Computed values

Calculations on the reaction RuCp2 → Ru(C5H5)* + C5H5* (RuCp2 = bis(cyclopentadienyl)ruthenium) on bare a-HfO₂ (1.19 nm² cell) with rev-vdW-DF2//r2SCAN+rVV10 (remark: r2SCAN+rVV10 missed its lab check on barriers; an approximate top, which may be no true saddle; one patch of a glass that a learned potential made) yield an activation energy Ea referenced to the adsorbed state of 1.87 eV and a transition-state energy referenced to the reactants at infinite separation of 0.91 eV.
Calculations on the reaction Ru(C5H5)Et(CO)2* + H2 → RuHEt(CO)2* + CpH on amorphous Si3N4 with 4.3 NH2 and 4.3 NH per nm², carrying the product of RuCpEt(CO)2 → RuC9H10O2* (with new covalent bonds) (1.16 nm² cell) with r2SCAN+rVV10 (remark: not checked against measurements; its edge-sharing tetrahedra may be unusually reactive; one patch of a glass that a learned potential made; the reference surface relaxed to a lower form; the slab has a lower form) yield an activation energy Ea referenced to the adsorbed state of 1.74 eV, a transition-state energy referenced to the reactants at infinite separation of 1.66 eV, a reaction energy from the separated reactants to the adsorbed products of 1.15 eV, a reaction energy between isolated reactants and isolated products of 1.92 eV and an E_des of the gaseous product of 0.77 eV.
With RPBE//r2SCAN+rVV10, we obtain for the reaction Si(OH)(OtBu)3 → Si(OtBu)3* + OH* (Si(OH)(OtBu)3 = tris(tert-butoxy)(hydroxy)silane) on bare Cu(111) (1.48 nm² cell) (remark: r2SCAN+rVV10 missed its lab check on barriers) an activation energy Ea referenced to the adsorbed state of 2.53 eV and a transition-state energy referenced to the reactants at infinite separation of 3.32 eV.
Calculations on the reaction O-H* + Mo(C6H6)2 → O-Mo(C6H6)(C6H6·H)* on O-terminated TiN(111) with 1 ML O on the sites of the next N layer and H on 1/3 of the O atoms (0.93 nm² cell) with rev-vdW-DF2//r2SCAN+rVV10 (remark: r2SCAN+rVV10 missed its lab check on barriers; a lower path may exist; the path was followed in a higher electronic state) yield an activation energy Ea referenced to the adsorbed state of 1.91 eV.
Calculations on the reaction Co(CO)3(NO) → Co(CO)2(NO)* + CO on a-SiO₂ with an OH site density of 4.1 sites/nm² (1.45 nm² cell) with ωB97M-V//r2SCAN+rVV10 (remark: r2SCAN+rVV10 missed its lab check on barriers; its electronic state is in doubt; one patch of a glass that a learned potential made; the slab has a lower form) yield an activation energy Ea referenced to the adsorbed state of 1.09 eV and a transition-state energy referenced to the reactants at infinite separation of 0.40 eV.
With r2SCAN+rVV10, we obtain for the reaction C9H22NO3Si* → C9H21NO3Si + H* at a full inhibitor layer of (3-aminopropyl)triethoxysilane (bound by APTES → SiC9H22NO3* + ½ H2; 1.3 per nm²) on bare (0001) face of ruthenium (1.57 nm² cell) (remark: this method missed its lab check on layers' densities and losses) an activation energy Ea of 0.50 eV, a reaction energy to the adsorbed products of -0.35 eV, a ΔE_rxn to the separated products of 3.29 eV and an E_des of the gaseous product of 3.64 eV.
Calculations on the reaction O-H* + Ru(PhEt)(Et-chd) → O-Ru(Et-chd)(PhEt·H)* (Ru(PhEt)(Et-chd) = (1-ethyl-1,4-cyclohexadiene)(ethylbenzene)ruthenium) on amorphous MoO3 with 4.1 OH per nm² (a model of molybdenum's native oxide) (1.46 nm² cell) with r2SCAN+rVV10 (remark: this method missed its lab check on barriers; a higher saddle may lie on the way; a lower path may exist; one patch of a glass that a learned potential made) yield an activation energy Ea referenced to the adsorbed state of 1.58 eV and a transition-state energy referenced to the reactants at infinite separation of -0.76 eV.
Calculations on the reaction Ge-H* + Ru(tmm)(CO)3 → Ge-Ru(CO)3(tmm·H)* (Ru(tmm)(CO)3 = tricarbonyl(trimethylenemethane)ruthenium) on hydrogen-passivated Si₀.₅Ge₀.₅(100)-(2×1) surface with a single H on every dimer atom (1.22 nm² cell) with rev-vdW-DF2//r2SCAN+rVV10 (remark: r2SCAN+rVV10 missed its lab check on barriers; a higher saddle may lie on the way; an unconfirmed saddle; one random arrangement of the alloy) yield an activation energy Ea referenced to the adsorbed state of 1.38 eV and a transition-state energy referenced to the reactants at infinite separation of 1.00 eV.
Calculations on the reaction Ru(dmbd)(CO)3 → RuC9H10O3* (in which its C bonds to the surface's O; Ru(dmbd)(CO)3 = tricarbonyl(2,3-dimethylbutadiene)ruthenium) on bare a-Al₂O₃ (1.11 nm² cell) with HSE06-D3(BJ)//r2SCAN+rVV10 (remark: r2SCAN+rVV10 missed its lab check on barriers; one patch of a glass that a learned potential made) yield an activation energy Ea referenced to the adsorbed state of 0.37 eV and a transition-state energy referenced to the reactants at infinite separation of -0.88 eV.
Calculations on the reaction O-H* + HfCp2Me2 → O-Hf(C5H5)2Me* + CH4 (HfCp2Me2 = bis(cyclopentadienyl)dimethylhafnium) on wurtzite CoO(0001) with 5.7 bridging OH per nm² (a model of cobalt's native oxide) (1.40 nm² cell) with rev-vdW-DF2//r2SCAN+rVV10 (remark: r2SCAN+rVV10 missed its lab check on barriers; an approximate top, which may be no true saddle; the saddle covers only part of the step; this method nearly closes the oxide's gap) yield an activation energy Ea referenced to the adsorbed state of 0.37 eV and a transition-state energy referenced to the reactants at infinite separation of -0.27 eV.
Calculations on the reaction O-H* + HfCp(NMe2)3 → O-Hf(C5H5)(NMe2)2* + HNMe2 (HfCp(NMe2)3 = (cyclopentadienyl)tris(dimethylamido)hafnium) on Si(100)-(2×1), with one OH and one H on each dimer, and every OH on the same side of the row (1.18 nm² cell) with ωB97M-V//r2SCAN+rVV10 (remark: r2SCAN+rVV10 missed its lab check on barriers) yield an activation energy Ea referenced to the adsorbed state of 0.12 eV and a transition-state energy referenced to the reactants at infinite separation of -0.94 eV.
Calculations on the reaction Ru(C6H6)(chd) → C12H13Ru* + H* (by C-H scission, on the surface's metal atoms; Ru(C6H6)(chd) = (benzene)(1,3-cyclohexadiene)ruthenium) on clean distorted cubic-phase TaN(100) (1.54 nm² cell) with r2SCAN+rVV10 (remark: this method missed its lab check on barriers; a higher saddle may lie on the way; a lower path may exist; a structure isn't fully relaxed; crowded by its periodic images; the adsorbed molecule has a nearly broken bond; the ideal slab's distortion is peculiar to this cell) yield an activation energy Ea referenced to the adsorbed state of 1.85 eV.